compound & space group & system & functional & remark & result \\
\hline
MoSi2 & I4/mmm & Zn migration by the vacancy mechanism, on Si's site, paired with a vacancy of Si & RPBE on r2SCAN geometries & not checked against measurements; activation energies built on it missed their lab check & migration barrier (within the (001) plane) 0.48 eV; upper bound on the migration barrier (in all three dimensions) 1.27 eV; top of the highest hop in which the guest moves (above the lowest guest-vacancy pair) 0.33 eV \\
diffusion of the interstitial C along the Σ3 (112)[1-10] symmetric tilt grain boundary in CsCl-type NiAl & - & - & RPBE & not checked against measurements & migration barrier (along [1-10]) 1.08 eV; migration barrier (along [11-1]) 1.26 eV; migration barrier in the easiest direction minus the bulk's 0.68 eV; migration barrier in the easiest direction minus the bulk's, plus the segregation energy -0.30 eV \\
Ti adatom on Al/Ti-terminated D022 Al3Ti(112) & - & ideal, unreconstructed surface & RPBE & the same calculation in r2SCAN missed its lab check on pure metals' adatoms; its lowest form is Ti on Al's site plus Al adatom; a lower path may exist; uses lower magnetic states in which it wasn't relaxed; this ideal face wouldn't be stable in equilibrium & migration barrier (along [11-1]) 1.08 eV; activation energy of diffusion, formation plus migration (along [11-1], stoichiometric crystal at 300 °C) 2.92 eV; migration barrier counted from the lowest metastable state on its path (along [11-1]) 0.52 eV \\
α-Ti & - & vacancy-mediated ruthenium diffusion on the titanium sublattice, path: the lowest for long-range travel & RPBE & - & migration barrier 0.64 eV \\
rutile SnO$_2$ & - & vacancy-mediated titanium diffusion on the tin sublattice, path: the lowest for long-range travel along one line, charge -4 & r2SCAN & not checked against measurements & migration barrier 3.33 eV; migration volume (positive if pressure raises the barrier) 0.4 Å³; slope of the migration barrier with tensile biaxial strain in the (001) plane -47 meV/%; slope of the migration barrier with tensile strain under uniaxial stress along [100] (minimum over orientations) -102 meV/%; slope of the migration barrier with tensile strain under uniaxial stress along [100] (maximum over orientations) 84 meV/% \\
4H-SiC & P63mc & Ge migration by the vacancy mechanism, path: the lowest for long-range travel, on Si's site, paired with a vacancy of Si, charge 0 & r2SCAN & the pair may not be bound; not checked against measurements & migration barrier 4.68 eV \\
the Zr vacancy on Al/Zr-terminated CrB-type ZrAl(001) & - & ideal cut & r2SCAN & this method missed its lab check on pure metals' adatoms; its lowest form is Al vacancy plus Al on Zr's site; may include the magnetism of the slab's underside; uses lower magnetic states in which it wasn't relaxed; this ideal face wouldn't be stable in equilibrium & migration barrier (along [100]) 2.01 eV; activation energy of diffusion, formation plus migration (along [100], stoichiometric crystal at 300 °C) 2.75 eV; migration barrier counted from the lowest metastable state on its path (along [100]) 1.46 eV \\
Ru self-interstitial atom diffusing along the Σ5 (210) symmetric [001] tilt grain boundary in RuAl with the CsCl structure & - & - & RPBE & not checked against measurements; the defect's lowest form includes an antisite, and might come apart & migration barrier (along [001]) 0.82 eV; migration barrier (along [1-20]) 1.73 eV; migration barrier in the easiest direction minus the bulk's 0.76 eV; migration barrier in the easiest direction minus the bulk's, plus the segregation energy -2.01 eV \\
Rh self-adatom on fcc Rh(210) & - & ideal, unreconstructed surface & RPBE & the same calculation in r2SCAN missed its lab check; this ideal face wouldn't be stable in equilibrium & migration barrier (along [001]) 1.25 eV; migration barrier (across [001]) 1.25 eV \\
the Lu vacancy on Lu/Si-terminated CrB-type LuSi(001) & - & ideal cut & r2SCAN & this method missed its lab check on pure metals' adatoms; a lower path may exist; this ideal face wouldn't be stable in equilibrium & migration barrier (across [100]) 2.96 eV; activation energy of diffusion, formation plus migration (across [100], stoichiometric crystal at 300 °C) 4.00 eV \\
diffusion of the Ge interstitial or interstitialcy along the Σ7 (321)[-111] symmetric tilt grain boundary in diamond-cubic Si & - & charge 0 & HSE06 & not checked against measurements & migration barrier (along [-111]) 2.05 eV; migration barrier (along [1-45]) 2.05 eV; migration barrier in the easiest direction minus the bulk's 1.36 eV; migration barrier in the easiest direction minus the bulk's, plus the segregation energy -1.33 eV \\
the Si adatom on Si-terminated MnP-type RhSi(011) & - & ideal cut, lowest-energy termination & PBEsol & the same calculation in r2SCAN missed its lab check on pure metals' adatoms & migration barrier (along [100]) 1.41 eV; activation energy of diffusion, formation plus migration (along [100], stoichiometric crystal at 300 °C) 1.94 eV; migration barrier (across [100]) 0.81 eV; activation energy of diffusion, formation plus migration (across [100], stoichiometric crystal at 300 °C) 1.35 eV \\
wurtzite GaN & - & gold interstitial migration, path: the lowest for long-range travel within one plane, charge +1 & PBEsol & not checked against measurements & migration barrier 0.94 eV; migration volume (positive if pressure raises the barrier) 1.1 Å³; slope of the migration barrier with tensile biaxial strain in the (001) plane -142 meV/%; slope of the migration barrier with tensile strain under uniaxial stress along [100] (minimum over orientations) -93 meV/%; slope of the migration barrier with tensile strain under uniaxial stress along [100] (maximum over orientations) 39 meV/% \\
Ru$_2$Al$_3$ & I4/mmm & aluminum self-interstitial (Al$_{i}$) & RPBE & the same calculation in r2SCAN missed its lab check on diffusion in compounds; uses lower magnetic states in which it wasn't relaxed & migration barrier (in the basal plane) 0.01 eV; activation energy of diffusion, formation plus migration (in the basal plane, stoichiometric crystal at 300 °C) 4.83 eV \\
diffusion of the interstitial C in bulk CsCl-type RhAl & - & - & RPBE & not checked against measurements & migration barrier 0.47 eV \\
ZrN & Fm-3m & ruthenium interstitial migration & r2SCAN & not checked against measurements & migration barrier (in all three dimensions) 0.15 eV; solution energy at the highest saddle (against bulk Ru) 8.65 eV \\
CuAl$_2$ & I4/mcm & vacancy-mediated molybdenum diffusion, substitutional on the Al site, paired with V_Al & r2SCAN & not checked against measurements; activation energies built on it missed their lab check & migration barrier (within the (110) plane) 1.46 eV; upper bound on the migration barrier (in all three dimensions) 2.77 eV; top of the highest hop in which the guest moves (above the lowest guest-vacancy pair) 1.46 eV \\
HfN & Fm-3m & nickel interstitial migration & r2SCAN & not checked against measurements & migration barrier (in all three dimensions) 0.89 eV; solution energy at the highest saddle (against bulk Ni) 6.96 eV; energy of the true interstitial above the lowest form, where it takes a host atom's site 0.51 eV; migration barrier as a true interstitial, never resting on a host atom's site 0.38 eV \\
zinc-blende InP & F-43m & As migration by the vacancy mechanism, path: the lowest for long-range travel, on P's site, paired with a vacancy of P, charge +1 & r2SCAN & - & migration barrier 2.41 eV \\
Si surface vacancy on CsCl-structured RuSi(111) with Si termination & - & ideal bulk truncation, energetically most favorable termination & RPBE & the same calculation in r2SCAN missed its lab check on pure metals' adatoms; this ideal face wouldn't be stable in equilibrium & migration barrier 0.58 eV; activation energy of diffusion, formation plus migration (stoichiometric crystal at 300 °C) 2.00 eV \\
Re$_2$Al & I4/mmm & vacant aluminum site (Va$_{Al}$) & RPBE & the same calculation in r2SCAN missed its lab check on diffusion in compounds & migration barrier (in the basal plane) 2.96 eV; activation energy of diffusion, formation plus migration (in the basal plane, stoichiometric crystal at 300 °C) 5.59 eV \\
alpha-Al$_2$O$_3$ & R-3c & vacancy-mediated carbon diffusion on the oxygen sublattice, path: the lowest for long-range travel, charge -2 & HSE06 & not checked against measurements & migration barrier 4.93 eV \\
Ta$_2$AlC & P6$_3$/mmc & vacancy-mediated tungsten diffusion, substitutional on the Al site, paired with V_Al & PBEsol on r2SCAN geometries & not checked against measurements; activation energies built on it missed their lab check & migration barrier (within the (001) plane) 1.42 eV; top of the highest hop in which the guest moves (above the lowest guest-vacancy pair) 1.42 eV \\
TaN & P-6m2 & nickel interstitial migration & RPBE on r2SCAN geometries & not checked against measurements & migration barrier (within the (001) plane) 3.97 eV; upper bound on the migration barrier (in all three dimensions) 4.35 eV; solution energy at the highest saddle (against bulk Ni) 10.30 eV \\